DFT-r2SCAN predicts that a neutral gallium vacancy defect (Vac_Ga) in GaAlNP (P3m1) (36-atom cell, from the pure elements) has a ΔEf of 3.43 eV.

DFT-HSE06 predicts that a neutral magnesium vacancy defect (Vac_Mg) (site 6 of 7) in Mg14GaSn (Amm2) (32-atom cell, from the pure elements) (remark: doubtful: it includes the strain energy of another functional's geometry) has a ΔEf of 0.53 eV.

HSE06+D3(BJ) gives a neutral sulfur vacancy defect (Va_S) (site 1 of 4) in W3VS4Se4 (P3m1) (36-atom cell, from the pure elements) (remark: doubtful: it includes the strain energy of another functional's geometry) a ΔEf of 4.24 eV.

rVV10 predicts that a neutral magnesium-on-zinc antisite (Mg_Zn) (site 4 of 4) in MgZn2O3 (Amm2) (24-atom cell, from the pure elements) has a ΔEf of -2.73 eV.

DFT-r2SCAN gives a neutral gold-on-iridium antisite (Au_Ir) in LaIrAuAl5 (Imm2) (32-atom cell, from the pure elements) a ΔEf of 1.19 eV.

SevenNet-0 (machine-learned potential) predicts that a neutral ruthenium-on-yttrium antisite (Ru_Y) (12-fold site) in Y6RuGa2 (P31m) (27-atom cell, from the pure elements) (remark: doubtful: it relaxed to a cell whose proportions differ from the given one's by over 8%) has a ΔEf of 0.61 eV.

DFT (LDA) predicts that a neutral zinc vacancy defect (Vac_Zn) in MgCd2ZnO4 (P2/m) (32-atom cell, from the pure elements) (remark: doubtful: it includes the strain energy of another functional's geometry) has a ΔEf of 4.52 eV.

DFT-PBEsol predicts that a neutral H interstitial in Sr5Tl3 (Fmmm) (32-atom cell, Sr-rich) has a ΔEf of -0.74 eV.